First-principles data

Formula, Case, Functional, Remark, Result
a free-standing (101) film of 8 cation layers cut from polar orthorhombic (Pca21) Hf0.5Zr0.5O2, "polar axis c, Hf and Zr in alternate planes, with 4 H2O taken up on each face per 37 Å² cell", r2SCAN+rVV10, not checked against measurements; it may have no barrier to the lower form; only metastable, mean cation–anion bond length in cation layer 1 (numbered from the positively polarized face) 2.118 Å; mean cation–anion bond length in cation layer 2 (numbered from the positively polarized face) 2.128 Å; mean cation–anion bond length in cation layer 3 (numbered from the positively polarized face) 2.132 Å; mean cation–anion bond length in cation layer 4 (numbered from the positively polarized face) 2.124 Å; mean cation–anion bond length in cation layer 5 (numbered from the positively polarized face) 2.129 Å; mean cation–anion bond length in cation layer 6 (numbered from the positively polarized face) 2.126 Å
isolated slab with 4 metal-atom layers built from bulk ferroelectric Pca21 ZrO2 in the (111) orientation, "polar axis along c, clean surfaces", r2SCAN+rVV10, not checked against measurements, mean cation–anion bond length in cation layer 1 (numbered from the positively polarized face) 2.112 Å; mean cation–anion bond length in cation layer 2 (numbered from the positively polarized face) 2.139 Å; mean cation–anion bond length in cation layer 3 (numbered from the positively polarized face) 2.143 Å; mean cation–anion bond length in cation layer 4 (numbered from the positively polarized face) 2.123 Å
unsupported 8-cation-layer HfO2 (011) slab cleaved from the monoclinic P21/c phase, "pristine surfaces, ε_biaxial = -1.5%", r2SCAN+rVV10, not checked against measurements, "avg. bond length (cation layer no. 1 from the surface, top/bottom avg.) 2.061 Å; avg. bond length (cation layer no. 2 from the surface, top/bottom avg.) 2.102 Å; avg. bond length (cation layer no. 3 from the surface, top/bottom avg.) 2.120 Å; avg. bond length (cation layer no. 4 from the surface, top/bottom avg.) 2.119 Å"
"substrate-free brookite-type TiO2 film ((010) orientation, 6 cation layers)", "indices in the a, b, c = 9.2, 5.4, 5.1 Å setting, adsorbate-free", r2SCAN+rVV10, not checked against measurements, "avg. bond length (cation layer no. 1 from the surface, top/bottom avg.) 1.873 Å; avg. bond length (cation layer no. 2 from the surface, top/bottom avg.) 1.931 Å; avg. bond length (cation layer no. 3 from the surface, top/bottom avg.) 1.939 Å"
free-standing rock-salt (Fm-3m) MgO(110) slab with 10 cation layers, "2×2 cell, with 1 × (O replaced by 2 F) on each face per 50 Å² cell", r2SCAN+rVV10, not checked against measurements, "avg. bond length (cation layer no. 1 from the surface, top/bottom avg.) 2.001 Å; avg. bond length (cation layer no. 2 from the surface, top/bottom avg.) 2.069 Å; avg. bond length (cation layer no. 3 from the surface, top/bottom avg.) 2.097 Å; avg. bond length (cation layer no. 4 from the surface, top/bottom avg.) 2.092 Å; avg. bond length (cation layer no. 5 from the surface, top/bottom avg.) 2.094 Å"